compound & case & functional & activation energy from the adsorbed reactant [eV] & activation energy of the reverse reaction from the separately adsorbed products [eV] \\
\hline
N2H4* → 2 NH2* on (CH3)3CN-precovered Mo(110) (1.7 (CH3)3CN/nm²) & in-plane cell area 1.75 nm² & RPBE//rev-vdW-DF2 & 0.22 & 2.93 \\